Calculated properties

- Cl-covered Ge(110), reaction Ge2H6(g) + Cl* → GeH3* + GeH3Cl(g) (exchange with a surface group; the two bonds swap partners) at a surface Ge atom, 1.36 nm² cell: r²SCAN+rVV10 (remark: includes the strain of a crowded layer; other bonds change too; the saddle covers only a later part of the step) Ge-Ge distance at the transition state (a bond that the reaction forms) 5.07 Å, Ge-Cl distance at the transition state (a bond that the reaction forms) 3.67 Å, Ge-Ge distance at the transition state (a bond that the reaction breaks) 4.83 Å, Ge-Cl distance at the transition state (a bond that the reaction breaks) 2.63 Å, lower bound on the transition state's imaginary frequency 32 cm-1